Comparing methods with experiment: density

### Sm2Fe17N3 (R-3m)
| source | value | notes |
|---|---|---|
| r2SCAN meta-GGA | 7.71 g/cm³ | calculated |
| lab | 7.67 g/cm³ | - |
| lab | 7680 kg/m³, or 7.68 g/cm³ | rhombohedral, Th2Zn17 type |

### lammerite (Cu3(AsO4)2) (P21/c)
| source | value | notes |
|---|---|---|
| r2SCAN meta-GGA | 5.24 g/cm³ | calculated |
| PBE0 | 5.18 g/cm³ | calculated |
| r2SCAN+U | 5.24 g/cm³ | calculated |
| lab | 5.032 g/cm³ | synthetic monoclinic P21/c, X-ray density from cell |
| lab | 5.18 g/cm³ | lammerite |

### Na2BeF4 (P21/c)
| source | value | notes |
|---|---|---|
| r2SCAN meta-GGA | 2.57 g/cm³ | calculated |
| lab | 2.477 g/cm³ | γ', monoclinic, 293 K, pycnometry |

### B2 GdAl
| source | value | notes |
|---|---|---|
| r2SCAN meta-GGA | 6.37 g/cm³ | calculated |
| lab | 5.937 g/cm³ | cubic, X-ray density |

### HoH2 (Fm-3m)
| source | value | notes |
|---|---|---|
| r2SCAN meta-GGA | 8.17 g/cm³ | calculated |
| lab | 8.04 g/cm³ | fluorite |

### krausite (KFe(SO4)2·H2O)
| source | value | notes |
|---|---|---|
| r2SCAN+U | 2.8 g/cm³ | calculated |
| r2SCAN+rVV10 | 2.91 g/cm³ | calculated |
| lab | 2.84 g/cm³ | krausite, specific gravity |
| lab | 2.85 g/cm³ | krausite |
| lab | 2.839 g/cm³ | krausite, calculated from X-ray cell |

### CdCr2Se4 spinel
| source | value | notes |
|---|---|---|
| r2SCAN meta-GGA | 5.6 g/cm³ | calculated |
| DFT (PBEsol) | 5.8 g/cm³ | calculated |
| r2SCAN+rVV10 | 5.68 g/cm³ | calculated |
| r2SCAN+U | 5.56 g/cm³ | calculated |
| DFT (PBE) | 5.511 g/cm³ | calculated |
| lab | 5.702 g/cm³ | spinel, X-ray density |
| lab | 5.68 g/cm³ | spinel |

### NaCaAlF6·H2O (P21/c)
| source | value | notes |
|---|---|---|
| r2SCAN meta-GGA | 3.02 g/cm³ | calculated |
| lab | 2.981 g/cm³ | thomsenolite |
| lab | 2.982 g/cm³ | thomsenolite |
| lab | 2.98 g/cm³ | thomsenolite, measured specific gravity |